Computed values

hexagonal GaN, oxygen interstitial defect, charge -2, C3v symmetry, atom: the defect's O, with 3 Ga and 1 N as neighbours / r²SCAN / single-atom (Einstein) wavenumber (stiffest axis, with all other atoms held): 613 cm-1 / single-atom (Einstein) wavenumber (middle axis, with all other atoms held): 604 cm-1 / single-atom (Einstein) wavenumber (softest axis, with all other atoms held): 487 cm-1
orthorhombic N2OSi2 in Cmc21, nitrogen-on-oxygen antisite defect, charge +1, Cs symmetry, atom: the defect's N, with 2 Si as neighbours / RPBE at r²SCAN's lattice / single-atom (Einstein) wavenumber (stiffest axis, with all other atoms held): 953 cm-1